We ran PBE on potassium tetrachloroplatinate(II) (space group #123) (remark: without LO-TO splitting) and found that its top optical phonon is 317 cm-1. In the lab, it shows a highest zone-centre phonon of 333 cm⁻¹ (vibrational spectroscopy).